Simulation summary

Formula	Symmetry	Functional	Remark	Ratio of bulk modulus to shear modulus	Speed of sound (longitudinal) [km/s]	Shear wave velocity [km/s]	Mean sound speed [km/s]	Debye temp. [K]	Glass limit of κ_lat [W/mK]
La3AsTe2	P-3m1, no. 164	r²SCAN+rVV10	metallic, and in good metals electrons carry most of the heat	1.91	4.11	2.28	2.54	238	0.48